{"formula": "CaRh₂Ge₂ (100) surface", "sg": "No. 129", "case": "8.4 Å thick film", "xc": "SOGGA", "computed band gap [eV]": 0.00}